DFT results

Crystal & Space group & Theory & Density [g/cm³] & E$_{compound}$ − E$_{competing}$ phases [meV per atom] & Energy of cohesion [eV per atom] \\
\hline
MgBeAlNbN4 & Pc & r²SCAN & 3.95 & 77 & 5.58 \\